Simulation summary

crystal & symmetry & system & method & remark & WF [eV] \\
\hline
Au$_4$TiMg & - & slab model of the (010) surface, ~9 Å thick ({001} of the parent tetragonal lattice) & PBEsol & - & 5.06 \\
NbNiO$_4$ & C2/m, no. 12 & (001) surface, 12.2 Å slab & r2SCAN & - & 6.52 \\
Ni$_3$Si$_4$ & C2/m, no. 12 & (010) surface, 5.4 Å slab & HSE06 & - & 4.92 \\
ZrAuCu & P-6m2 & (11-20) surface, 13.4 Å film & r2SCAN+SOC & - & 4.33 \\
Hf$_4$CN & I4$_1$md, no. 109 & (110) surface, 5.3 Å slab & r2SCAN & - & 3.56 \\
LaIn6 & P4/nbm & (100) surface, 9.8 Å film & PBEsol & - & 3.86 \\
Mn$_5$V$_4$Nb & P4/mmm, no. 123 & (110) surface, 8.1 Å slab & PBEsol & doubtful & 4.75 \\
Zn$_4$Pt$_5$W & P4/mmm, no. 123 & (110) surface, 3.9 Å slab & HSE06 & - & 4.78 \\
SnZn$_3$Y$_4$ & R$\bar{3}$m, no. 166 & (10$\bar{1}$0) surface, 4.4 Å slab & r2SCAN & - & 3.25 \\
NbCrN & P4/nmm & (110) surface, 6.4 Å film & optB88-vdW & - & 3.68 \\
Nb$_2$TiSnS$_8$ & Cm, no. 8 & ultrathin sheet, 2 layers thick & r2SCAN & - & 5.93 \\
Sn$_2$ZnBeAs$_4$ & I$\bar{4}$2m, no. 121 & (100) surface, 8.7 Å slab & r2SCAN & - & 4.56 \\